First-principles data

YNi4Ag (F-43m) was studied in r²SCAN, where its μ_0M_s equals 0.20 T and its Fermi-level spin polarization equals -70 %.
Within r²SCAN, NaIn(SeO3)2 (Pnma) is found to have a magnitude of e²qQ/h at the In site of 50.9 MHz and a maximum indium nuclear quadrupole resonance (NQR) frequency of 8.24 MHz.
Within r²SCAN, Sc6PdGe2 (P-62m) is found to have a μ_0M_s of 0.19 T and a Fermi-level spin polarization of 78 %.
BaAsS2 (C2) was studied in r²SCAN+rVV10, where its normalized first moment of the occupied S 3p projected density of states about the VBM equals -2.27 eV.
CsGeAsCl6 (P312) was studied in HSE06, where its calculated bandgap energy equals 3.85 eV.
Within r²SCAN, PaZr4S8 (R-3m) is found to have a nearest-neighbour bond length d(Zr–S) of 2.56 Å and a nearest-neighbour bond length d(Pa–S) of 2.68 Å.
SrCrF5 (C2/c) was studied in r²SCAN+U, where its ΔE to next VB (same spin) equals 0.11 eV.
Within r²SCAN+rVV10, K3Y3HfSe8 (R-3m) is found to have a calculated bandgap energy of 1.88 eV.